Computed values

[RPBE-D3//r2SCAN+rVV10] Hf(MeCp)2Me(OMe) adsorbed on amorphous SiO2 with 4.1 Si-CH3 per nm², coverage 0.69 per nm², intact (remark: not checked against measurements; one small patch, and a learned potential made the glass): adsorption energy (negative if bound) = -0.88 eV